Calculated properties

A neutral Au vacancy defect (next to 6 Au, 2 La and 4 Zn) in Zn5Au7La [C2] (26-atom cell) was studied in r2SCAN, where its mean outward relaxation of the nearest neighbours around the defect equals -0.093 Å and its maximum host-atom displacement equals 0.245 Å.
A neutral Mg-on-Au antisite defect (site 1 of 4) in Au9MnMg2 [P4/mmm] (24-atom cell) was studied in r2SCAN, where its mean outward relaxation of the nearest neighbours around the defect equals -0.028 Å and its maximum host-atom displacement equals 0.049 Å.
Within r2SCAN, a neutral Ge vacancy (site 6 of 6) in SnGe6Si [Cm] (32-atom cell) is found to have a mean outward relaxation of the nearest neighbours around the defect of 0.348 Å and a maximum host-atom displacement of 0.607 Å.
Within r2SCAN, a neutral Sn vacancy (site 2 of 2) in MgSn2HgTe4 [P2/m] (32-atom cell) is found to have a mean outward relaxation of the nearest neighbours around the defect of 0.033 Å and a maximum host-atom displacement of 0.234 Å.
Within r2SCAN, a neutral Sn vacancy (site 2 of 3) in Ba2Pd3AuSn4 [P-4m2] (30-atom cell) is found to have a mean outward relaxation of the nearest neighbours around the defect of 0.110 Å and a maximum host-atom displacement of 0.172 Å.
A neutral Mg vacancy defect in Ga3Pd2RhMg3 [P-62m] (27-atom cell) was studied in r2SCAN, where its mean outward relaxation of the nearest neighbours around the defect equals -0.075 Å and its maximum host-atom displacement equals 0.308 Å.
Within r2SCAN, a neutral W vacancy defect (8-fold site) in MoW2TaAs6 [Cm] (30-atom cell) is found to have a mean outward relaxation of the nearest neighbours around the defect of -0.002 Å and a maximum host-atom displacement of 0.127 Å.
Within r2SCAN, a neutral Ta vacancy in TaPd5Al [P4/mmm] (28-atom cell) is found to have a mean outward relaxation of the nearest neighbours around the defect of -0.002 Å and a maximum host-atom displacement of 0.050 Å.
A neutral Se-on-Sn antisite defect in PtSn2Se6 [P-31m] (27-atom cell) was studied in r2SCAN+rVV10, where its mean outward relaxation of the nearest neighbours around the defect equals -0.022 Å and its maximum host-atom displacement equals 0.029 Å.
Within r2SCAN, a neutral Ba vacancy defect (site 2 of 2) in YLaBa2Se4 [P2/m] (32-atom cell) is found to have a mean outward relaxation of the nearest neighbours around the defect of 0.003 Å and a maximum host-atom displacement of 0.080 Å.
A neutral O vacancy defect (site 2 of 4) in ReW2O9 [Cmmm] (24-atom cell) was studied in r2SCAN, where its mean outward relaxation of the nearest neighbours around the defect equals 0.179 Å and its maximum host-atom displacement equals 0.358 Å.
A neutral F vacancy defect (site 3 of 3) in CuCs3F6 [P-1] (30-atom cell) was studied in r2SCAN, where its mean outward relaxation of the nearest neighbours around the defect equals -0.224 Å and its maximum host-atom displacement equals 1.045 Å.